DFT results

PET-OMAD-S (machine-learned potential) run on InRh2Sn (P4/mmm) finished: elastic constant C44 = 58.75 GPa, Poisson's ratio (Hill average) = 0.357, longitudinal speed of sound in a polycrystal = 4.500 km/s, transverse speed of sound in a polycrystal = 2.120 km/s, elastic Debye temperature = 279.8 K
PBEsol run on GaNbPd (P63/mmc) finished: resistivity times mean free path, ρλ (in the basal plane) = 17.50 10⁻¹⁶ Ω m², resistivity times mean free path, ρλ (along c) = 5.246 10⁻¹⁶ Ω m², Poisson's ratio (Hill average) = 0.334, longitudinal speed of sound in a polycrystal = 5.349 km/s, transverse speed of sound in a polycrystal = 2.672 km/s, elastic Debye temperature = 359.0 K
r²SCAN+rVV10 run on Fe5Zr (F-43m) finished: net magnetic moment = 1.95 μB/atom
PET-MAD-S 1.6 (machine-learned potential) run on Cd2Pt3 (P-3m1) finished: formation energy = -0.18 eV/atom